Calculated properties

normal As–As bond in the vicinity of the GaAs(001)/Al2O3 interface (GaAs with As termination), 1.5 Å into the GaAs from interface 2, the lower As-terminated (001) face of GaAs against Al2O3, total charge 0, reaction: As-As + H2O → As-OH + H-As / HSE06 (remark: one path at one site in one model; the molecule starts bonded to another atom; may include a change elsewhere in the stack; not checked against measurements) / forward barrier 2.77 eV / reaction energy (final less initial state) 1.23 eV
reaction cyclo[C(CH3)(NCH3)N(CH3)SiH]* → cyclo[C(CH3)(NCH3)N(CH3)Si]* + H* on Ni/Si-terminated NiSi(010) (axes b < a < c) / r²SCAN+rVV10//rev-vdW-DF2 (remark: the same calculation in rev-vdW-DF2 missed its lab check; only an estimate, as no saddle converged) / activation barrier from the adsorbed reactant 0.12 eV
gaseous SnCl3(NCO), name: trichloro(isocyanato)tin / G0W0@ωB97X-D3(BJ)//ωB97X-D3(BJ) / binding energy of occupied level 1 (counted from the highest, with levels of like energy grouped) 11.9 eV
amorphous Ga-Zn oxide (Ga:Zn = 1:2), O atom (bonded to 1 Ga and 2 Zn; 2.80 Å from the defect) at interstitial H (charge +1; as a hydroxyl; nearest metals Zn at 2.4 Å, Zn at 2.4 Å, Zn at 2.4 Å, Ga at 2.6 Å and Zn at 2.8 Å) / r2SCAN (remark: such values missed their lab check; a learned potential made the glass; includes a lasting rearrangement of the glass) / quadrupole coupling C_Q of ¹⁷O 5.02 MHz / field-gradient asymmetry η 0.65